Computed values

tetragonal ordered HgSe<sub>0.2</sub>Te<sub>0.8</sub> (I-4, tetragonal); Stillinger-Weber (force field); volume 32.5 Å³ per atom
Zr5TiTa2N2 (I4/mmm); DFT (PBEsol); volume 17.0 Å³ per atom
rhombohedral Fe<sub>5</sub>Al<sub>2</sub> (R-3m, rhombohedral); PET-OMat-S (machine-learned potential); volume 11.9 Å³ per atom
SrCa3Au2Zn6 (Pm); PET-OMat-S (machine-learned potential); volume 22.4 Å³ per atom
tetragonal Cs<sub>5</sub>AgO<sub>2</sub>Te (P4/mmm, tetragonal); DFT (PBEsol); volume 37.8 Å³ per atom
Pd6ZnIn5 (C2/m); MACE-MPA-0 (machine-learned potential); volume 17.3 Å³ per atom
rhombohedral CuAl<sub>3</sub> (R-3m, rhombohedral); DFT (r2SCAN); volume 14.7 Å³ per atom
tetragonal Ti<sub>3</sub>WCo<sub>2</sub> (P4/mmm, tetragonal); EAM (force field); volume 15.2 Å³ per atom
monoclinic VPd<sub>6</sub>CuAu (Cm, monoclinic); DFT (PBEsol); volume 14.3 Å³ per atom
orthorhombic RhAsS (Pmn2<sub>1</sub>, orthorhombic); DFT (r2SCAN); volume 16.8 Å³ per atom
triclinic MgHgZn<sub>2</sub>Te<sub>3</sub>Se (P1, triclinic); hybrid DFT (HSE06); volume 30.0 Å³ per atom
orthorhombic TiV<sub>5</sub> (Cmmm, orthorhombic); DFT (PBEsol); volume 13.5 Å³ per atom